DFT results

crystal, symmetry, system, functional, energy relative to the unstrained cell [meV/atom], "uniaxial stress, positive in tension [GPa]"
Hf2Sc9Zr, Immm, -0.75% [010] uniaxial strain, SevenNet-0 (machine-learned potential), 0.196, -0.361